{"compound": "Fe2 Gd2 Mn1", "space_group": "Immm, orthorhombic", "system": "at 5 GPa", "method": "DFT (PBEsol)", "remark": "without LO-TO splitting", "highest-frequency Γ mode without LO–TO splitting [cm⁻¹]": 245}
{"compound": "Rb2Li2SeTe", "space_group": "P4mm", "method": "PBEsol+D3(BJ)", "ΔHf [eV/atom]": -1.3}
{"compound": "Mn1 S2", "space_group": "P-3m1, trigonal", "method": "hybrid DFT (HSE06)", "highest spin magnetic moment among all atomic sites [μB]": 3.391, "measured": "Mn1 S2 (pyrite, Pa-3): ordered moment = 5 μB (for Mn)"}
{"compound": "AlB2-type TiB2", "system": "-2.25% uniaxial strain along [11-20]", "method": "hybrid DFT (HSE06)", "remark": "without LO-TO splitting", "highest-frequency Γ mode without LO–TO splitting [cm⁻¹]": 987}
{"compound": "Al1 Cu1 Ta1", "space_group": "P4/nmm, tetragonal", "method": "PET-OMat-S (machine-learned potential)", "remark": "without LO-TO splitting", "highest-frequency Γ mode without LO–TO splitting [cm⁻¹]": 277}
{"compound": "GeSi3", "space_group": "P-4m2", "system": "+2.4% uniaxial strain along [100]", "method": "DFT (PBEsol)", "volume [Å^3/atom]": 21}
{"compound": "Ge3 O8 Pb1", "space_group": "P2/m, monoclinic", "system": "on the lattice of SnGe3O8", "method": "PBEsol+U", "computed Eg^dir [eV]": 0.790}
{"compound": "Au1 Ta1 Zn4", "space_group": "P6/mmm, hexagonal", "method": "SevenNet-0 (machine-learned potential)", "volume [Å^3/atom]": 16}